DFT results

MnNiAl2 (110) (P4/mmm, #123), 4.0 Å thick film / r2SCAN meta-GGA / surface energy σ: 1.71 J/m2
GeSiO4 (P-42_1m, #113), V_O^0 (next to 2 Ge and 1 Si), 24-atom supercell, elemental reference states / r2SCAN meta-GGA (remark: doubtful: it includes the strain energy of another functional's geometry) / formation enthalpy: 5.19 eV
HfZr3C4 (Pm-3m, #221) / DFT (PBEsol) / electronic DOS in a window of about ±0.4 eV centered on the Fermi energy: 0.153 states/eV per atom
Hf2S (10-10) (P6_3/mmc, #194), 8.7 Å thick film / DFT (PBE) / calculated band gap Eg: 0.00 eV
HfZrMo2S8 (Pm, #6) / PBE+D3(BJ) (remark: doubtful) / electronic DOS in a window of about ±0.4 eV centered on the Fermi energy: 0.187 states/eV per atom
LaPt5 (P6/mmm, #191), Pt_i^0, 36-atom supercell / r2SCAN meta-GGA / max. displacement of host atoms: 0.461 angstrom
SrCuNiAs2 (I-4m2, #119) / DFT (PBEsol) / length of lattice vector a: 4.132 angstrom / lattice parameter c: 10.28 angstrom
Bi2Sb2S3Te2Se (Cm, #8) / DFT-LDA / enthalpy of mixing ΔH_mix from the Cm end members Bi2Sb2S3Te3 and Bi2Sb2S3Se3: -3.356 meV/atom
WMoO6 (Pm, #6) / vdW-DF / formation energy: -2.17 eV per atom
CoCu2Au3In6 (P2/m) / SevenNet-0 (machine-learned potential) / average volume per atom: 21.1 Å³ per atom
SiGe5N8 (R-3m, #166) / MACE-MPA-0 (machine-learned potential) / K0: 206 GPa
Mg2CdZnO4 (Pmm2, #25) / DFT (PBEsol) (remark: doubtful: the cell and its end members may not have kept one structure) / enthalpy of mixing ΔH_mix from the Pmmm end members Mg3ZnO4 and Cd3ZnO4: 48.14 meV/atom
MoPt2Si3 (Pmc21), Zn substituting for Si (next to 1 Mo, 5 Pt and 2 Si), 1 in 12 / PET-OMat-S (machine-learned potential) / substitution energy: 0.69 eV
Ti2CrN3 (I4/mmm) / DFT (PBE) / calculated band gap Eg: 0.00 eV
CrF2 (P21/c), (001) surface, 4.7 Å film / DFT (PBEsol) / largest atomic spin magnetic moment: 2.994 μB
TiSnS4 (Cm), sheet, 3 layers / PBE+D3(BJ) / avg. NN distance rNN: 2.465 angstrom / vertical distance between the top and bottom atoms: 14.38 angstrom / average layer-to-layer distance: 5.726 angstrom
CdAs2 (I4_122, #98), As_Cd^0, 24-atom simulation cell, Cd-rich chemical potentials / PET-OMat-S+D3(BJ) (machine-learned potential) / formation enthalpy: 1.30 eV
GaAl2As3, thin (010)-oriented layer, ≈12-Å-thick layer, film plane {110} in the underlying cubic frame, outermost As exchanged for Sb / PW91 / calculated band gap Eg: 0.60 eV
TaNbCN (11-20) (R3m, #160), 9.4 Å thick film / DFT (PBE) / electronic DOS in a window of about ±0.2 eV centered on the Fermi energy: 0.446 states/eV per atom
chalcopyrite AgGaSe2 (I-42d), (110) surface, 6.3 Å film / r2SCAN meta-GGA / avg. NN distance rNN: 2.413 angstrom / z_max − z_min of the slab's atomic positions: 5.077 angstrom / minimum interatomic distance: 2.301 angstrom
3C-AlN (110), 4.7 Å thick film / DFT-LDA / VBM depth below vacuum: 5.34 eV [experiment: AlN (P63mc): ionisation energy = 9.5 eV (air-exposed epitaxial film, unchanged after sputter and anneal, synchrotron ARUPS)]
YSc2N3 (10-10) (P-3m1, #164), 11.3 Å thick film / DFT (PBE) / electronic DOS in a window of about ±0.2 eV centered on the Fermi energy: 0.309 states/eV per atom
Co3Pt2Cu3 (P-4m2, #115) / MACE-MPA-0 (machine-learned potential) / isotropic shear modulus μ (Hill approximation): 71.09 GPa / Hill-averaged Young's modulus: 187.6 GPa / c11: 222.3 GPa / c12: 144.6 GPa / c13: 146.5 GPa / c33: 241.2 GPa
YScTa2O8 (P2, #3), V_O^0 (next to 1 Sc, 1 Ta and 1 Y), 24-atom supercell, elemental reference states / DFT-LDA / formation enthalpy: 7.20 eV